Simulation summary

| crystal | symmetry | functional | result |
|---|---|---|---|
| GaPt₃Rh₂(0 0 1) surface | C2/m | DFT-r2SCAN | γ_surf 1.29 J/m2 |
| GaAs with a GaP content of 42% and zinc doping of 10^18 cm⁻³, for a growth temperature of 600 °C and an anion share of 0.7 | - | VASP (PBEsol with hybrid band edges) | log10 of the hole concentration in cm⁻³ 17.90; acceptor ionization energy 0.0319 eV; log10 of the compensating charge density in cm⁻³ 14.84; dopant chemical potential relative to saturation -0.392 eV |